DFT results

MnRu₂As [Fm3̄m, cubic] by hybrid DFT (HSE06) -> calculated energy band gap 0.00 eV
TaRuFe4 [F-43m] by hybrid DFT (HSE06) -> calculated energy band gap 0.00 eV
YBi3O4Se2 [Amm2], +1% biaxial strain in the (001) plane, other dimensions held by mTASK -> calculated energy band gap 2.30 eV
BaHfP₂ [R3̄m, rhombohedral] by DFT (r2SCAN) -> calculated energy band gap 0.00 eV
InYAl4 [P-3m1] by hybrid DFT (HSE06) -> calculated energy band gap 0.00 eV
RbAuF₆ [R3̄m, rhombohedral] by hybrid DFT (HSE06) -> calculated energy band gap 4.68 eV
Ag2HgGeS3Te [Cm], +3% biaxial strain in the (001) plane by GW (G₀W₀@r2SCAN) (remark: doubtful) -> calculated energy band gap 0.61 eV
KLiTlSb [R3m, rhombohedral], on the lattice of RbLiTlSb by r2SCAN-L -> calculated energy band gap 0.54 eV
ThSe₂Cl₂ [C2/m, monoclinic], +3% biaxial strain in the (001) plane by r2SCAN+rVV10 -> calculated energy band gap 1.25 eV
K₂AgOI [P4/mmm, tetragonal], on the lattice of K2NaOI by DFT (r2SCAN) -> calculated energy band gap 0.92 eV
La₃CuSnSe₇ [P6₃, hexagonal] by hybrid DFT (HSE06) -> calculated energy band gap 2.23 eV
ordered Sr₀.₅Ca₀.₅SnO₃ [Pmc2₁, orthorhombic], on the lattice of SrCaPb2O6 by hybrid DFT (HSE06) -> calculated energy band gap 2.76 eV